First-principles data

LDA predicts that MgHgSe$_{2}$ (space group P3m1) has a calculated energy gap of 0.4 eV.
MACE-MPA-0 (machine-learned potential) predicts that rock-salt HfC (space group Fm-3m) (-3% biaxial strain in the (110) plane) has a volume per atom of 12 Å³/atom.
AM05 gives WMoSi4 (space group P2) (+1.5% biaxial strain in the (100) plane) an energy relative to the unstrained structure of 9.592 meV/atom and a mean in-plane stress σ$_{∥}$ (positive = tensile) of 7.654 GPa.
LDA gives In$_{3}$Al$_{3}$N$_{4}$As$_{2}$ (space group P3m1) (+1.5% biaxial strain in the (0001) plane) an electronic density of states near the Fermi level (within about 0.4 eV) of 0.062 states/eV per atom.
PBEsol predicts that TaNbAsP (space group Imm2) (-3% uniaxial strain along [100]) has an energy relative to the unstrained structure of 11.56 meV/atom and a uniaxial stress (+ tensile, − compressive) of -7.620 GPa.
PBE gives MgZnO$_{2}$ (space group R3m) (-0.8% biaxial strain in the (0001) plane) a low-frequency dielectric constant of 8.
r2SCAN predicts that LaVNbO$_{6}$ (space group C2) has a net spin moment of 0.1 μB/atom.
PBE+U predicts that SnMnBO$_{4}$ (space group Pnma) has a net spin moment of 0.6 μB/atom.